DFT results

compound	theory	electron mobility averaged over all directions at 300 K [cm²/(V s)]	mobility of electrons within the basal plane at T = 300 K [cm²/(V s)]	c-axis electron mobility at 300 K [cm²/(V s)]
alpha-MgH<sub>2</sub>	PBEsol on HSE06 bands + SOC	169.2	160.8	185.9